When the Pb_As defect (site 4 of 4) in Zr7As4 [P-1, no. 2] (substitution level 1/16) is calculated with LDA, the DOS near E_F (about ±0.4 eV) is 0.735 states/eV per atom. When the Cu_Ge defect in perovskite ZnGeO3 [Pnma, no. 62] (substitution level 1/8) is calculated with r2SCAN+rVV10, the energy of substitution is 5.11 eV.